RhY2Zn2 in C2/c was studied in r²SCAN, where its ΔHf equals -0.5 eV per atom.
Within r2SCAN+rVV10, spinel CdIn2Se4 is found to have a shortest Cd–Se bond length of 2.64 Å and a shortest In–Se bond length of 2.75 Å.
La5Pt4AuAl15 in I4mm was studied in r²SCAN, where its optical reflectivity R at 450 nm equals 52 %, its optical reflectivity R at 550 nm equals 55 %, its optical reflectivity R at 633 nm equals 60 % and its optical reflectivity R at 650 nm equals 60 %.
Within r²SCAN, AuC2SV4 in P-6m2 (remark: metallic, and in good metals electrons carry most of the heat) is found to have an electronic thermal conductivity κe at 300 K estimated using the Wiedemann-Franz law of 13 W/(m K), a K/G of 2.19, a longitudinal sound velocity of 6.39 km s⁻¹, a transverse sound velocity of 3.40 km s⁻¹, a mean sound velocity vm of 3.80 km s⁻¹, a Debye characteristic temperature of 497 K and an amorphous limit of the lattice thermal conductivity of 1.4 W/(m K).